Simulation summary

Within r2SCAN, La2Co2Pb3GeSi2 (space group #5) is found to have a mean separation ⟨d⟩ between germanium and its 2 closest neighbors of 2.343 Å and a mean separation ⟨d⟩ between lead and its 2 closest neighbors of 2.600 Å.